{"formula": "CaMgVI6", "sg": "P312", "case": "biaxial ε∥ = +1%, (0001) plane", "xc": "r²SCAN+D3(BJ)", "lowest optical phonon frequency at Γ (imaginary shown as negative) [cm^-1]": 45.86}
{"formula": "LiTiRhGe", "sg": "F-43m", "xc": "PBEsol", "lowest optical phonon frequency at Γ (imaginary shown as negative) [cm^-1]": 200.3, "average ε∞": 19.98, "n_avg (long-wavelength limit, mean over directions)": 4.470, "optical birefringence (extraordinary minus ordinary)": 0.000}
{"formula": "MgLaCu2", "sg": "Fm-3m", "case": "biaxial ε∥ = +2.4%, (111) plane", "xc": "HSE12s", "lowest optical phonon frequency at Γ (imaginary shown as negative) [cm^-1]": 58.92}
{"formula": "Hg2Zn4S5Se", "sg": "R3m", "case": "biaxially strained by +2% in the (0001) plane, cell otherwise fixed", "xc": "PET-OMat-S (machine-learned potential)", "lowest optical phonon frequency at Γ (imaginary shown as negative) [cm^-1]": 23.50}